Computed values

N_i× in intermetallic Pd6CuGa [P4/mmm] (32-atom supercell, elemental reference states) was studied in PBEsol, where its defect formation energy equals 1.8 eV.